HSE predicts that the (010) CaMg₅Se₆ surface (space group C2/m, No. 12) (film 5.9 angstroms in thickness) has an ionization energy of 5.04 eV.
HSE12s predicts that a (001) film of Mg2ZnO3 (about 13 Å thick ({100} on the underlying cubic axes), with Hg for the outermost Zn) has an ionization energy of 3.24 eV.
rVV10 predicts that a 2D slab of YSiTe₃ (space group P-31m, No. 162) (2L) has an ionization energy of 5.65 eV.
HSE gives a thin film exposing the (101) face of LaOBr (slab thickness of about 14 Å) an ionization energy of 4.99 eV.
r²SCAN+rVV10 predicts that the (100) Al₃As₂Sb surface (space group Pmn2₁, No. 31) (film 12.4 angstroms in thickness) has an ionization energy of 5.45 eV.
DFT-LDA predicts that the (100) Cs₂PbCl₂Br₂ surface (space group I4/mmm, No. 139) (film 14.0 angstroms in thickness) has an ionization energy of 5.44 eV.
GGA-PBEsol predicts that a neutral tin monovacancy (V_Sn) (next to 1 S and 3 Se) in a sheet of Sn₃Se₃S (cell size N_atoms = 28) (remark: doubtful) has an ionization energy of 4.94 eV.
r²SCAN predicts that the (010) Li₂PbGeS₃Se surface (space group Cm, No. 8) (film 9.2 angstroms in thickness) has an ionization energy of 5.39 eV.
r²SCAN+D4 gives the (100) KAuO₂ surface (space group Cmcm, No. 63) (film 8.7 angstroms in thickness) an ionization energy of 3.71 eV.
HSE predicts that the (010) Rb₂Cd₂OSe₂ surface (space group C2/m, No. 12) (film 4.3 angstroms in thickness) has an ionization energy of 3.47 eV.
vdW-DF3-opt2 gives the (110) YSc₂In₂N₅ surface (space group I4/mmm, No. 139) (film 4.6 angstroms in thickness) an ionization energy of 3.94 eV.
HSE gives a thin film exposing the (010) face of LuYO₄ (about 7 Å thick, orientation given in the ordered crystal's axes, with scandium in place of the outermost lutetium) an ionization energy of 5.38 eV.
N12 predicts that the (010) SbGaS₂Te surface (space group Cc, No. 9) (film 18.6 angstroms in thickness) has an ionization energy of 5.11 eV.
r²SCAN+D3(BJ)-ATM gives the (100) CsKPdH₄ surface (space group I-4m2, No. 119) (film 9.1 angstroms in thickness) an ionization energy of 4.50 eV.
r²SCAN gives a sheet of ZrS2I2 an ionization energy of 6.38 eV.
DFT-LDA predicts that the (100) surface of Mg2AgGaS4 (space group I-42m) (11.4 Å film) has an ionization energy of 6.21 eV.